1. a-SiO2 terminated by OH at an areal density of 4.1 nm⁻², band of the O-H stretch of hydrogen-bonded OH bonded to Si (the lower in wavenumber of 2 such; one mode per cell) at the reacting site before the step O-H* + O-SiH3* → (O)2SiH2* + H2 (earlier: SiH3(NiPr2) binds at O-H and loses NiPr2 as HNiPr2), A_cell = 1.5 nm²: r²SCAN+rVV10 (remark: not checked against measurements; one small patch, and a learned potential made the glass) IR intensity per cell from the dynamic dipole normal to the surface 0.0 km/mol
2. Si–O bond cleavage in Si(OH)3-OSiH3 (a cluster model of SiO2) by H2F3⁻ in aqueous solution, microsolvated by 3 extra waters, 1 mol/L etchant, associative route: ωB97M-V/SMD//B3LYP-D4 (remark: this method missed its lab check) Gibbs free energy of the third intermediate (adduct) relative to the separated reactants at 25 °C 37.2 kJ/mol, relative free energy of the product complex (PC) at 25 °C, with the sum of the isolated reactants set to zero 10.6 kJ/mol
3. a-InGaZnO4 (low density, 4.75 g/cc), O atom (neighbours Zn at 1.86 Å (which has 3 O), Ga at 1.93 Å (4 O), Ga at 1.98 Å (5 O); 3.73 Å from the defect) at an O vacancy (charge +2; the missing O was bonded to 2 In and 1 Zn; nearest metals In at 2.5 Å, Zn at 2.6 Å, In at 2.7 Å, Ga at 3.3 Å and Ga at 3.6 Å): r2SCAN meta-GGA (remark: not checked against measurements; a learned potential made the glass; the structure isn't a minimum in HSE06; includes a lasting rearrangement of the glass; without the cell's charged background, about 0.2 eV higher per unit of positive charge; with the core hole its sign may differ) initial-state O 1s core-level binding energy shift relative to the O average in the defect-free film 0.57 eV, O 1s binding energy shift without final-state effects, relative to the same atom in the absence of the defect 0.50 eV
4. amorphous Al2O3 with 7.2 OH per nm², tricarbonyl(cycloheptatriene)molybdenum adsorbed on a full inhibitor layer of bis(dimethylamino)dimethylsilane (bound by SiMe2(NMe2)2 + H* → SiC4H12N* + C2H7N; 1.8 per nm²), less one molecule per cell,, 1.11 nm² cell: ωB97M-V//r²SCAN+rVV10 (remark: not checked against measurements; includes a rearrangement of the surface; one patch of a glass that a learned potential made; the slab has a lower form) adsorption energy for molecular (undissociated) adsorption, negative if favourable -1.10 eV